vacancy-compensated Al-doped Pca2₁ Hf0.5Zr0.5O2, Al on 12.5% of cation sites and vacancies on 3.12% of O sites, σ = 0, Hf14Zr14Al4O62 SQS (one configuration), monodomain, direction 1 = longest axis, direction 3 = +P defined from the fluorite structure by DFT-PBEsol (remark: not checked against measurements; a more distorted form of the stress-free polar phase is lower; linear only in small strains) → elastic constant C11 294 GPa, elastic constant C22 354 GPa, elastic constant C33 340 GPa, elastic constant C23 114 GPa, elastic constant C13 93 GPa, elastic constant C12 116 GPa
wurtzite GaN with 4.17% Zn and 4.17% Ge on the cation sublattice, 0 GPa, Ga44Zn2Ge2N48 quasirandom supercell, single configuration by r2SCAN+rVV10 → mean Born effective charge of Ga (perpendicular to c) 2.64 e, mean Born effective charge of Ga (along c) 2.77 e, mean Born effective charge of Zn (perpendicular to c) 1.87 e, mean Born effective charge of Zn (along c) 2.01 e, mean Born effective charge of Ge (perpendicular to c) 3.07 e, mean Born effective charge of Ge (along c) 3.22 e